When one CO2 molecule in SiO2 (amorphous, densified) (bottleneck of one cell, ring = 8 Si + 8 O, d(bottleneck center–nearest atom) = 2.11 Å in the unperturbed host, guest–host d_min = 2.43 Å for C···O) is calculated with transition-state theory on r2SCAN+rVV10 (remark: not checked against measurements; the glass is a bond-switching model; a lower path may be missing; uncertain by an order of magnitude or more; a real film may be far more permeable), the log10 of the permeability in mol/(m s Pa) (that cell's, dilute gas, 25 °C) is -55.2, the log10 of the permeability in mol/(m s Pa) (that cell's, dilute gas, 200 °C) is -40.9, the log10 of the permeability in mol/(m s Pa) (that cell's, dilute gas, 400 °C) is -33.6 and the log10 of the permeability in mol/(m s Pa) (that cell's, dilute gas, 900 °C) is -26.1.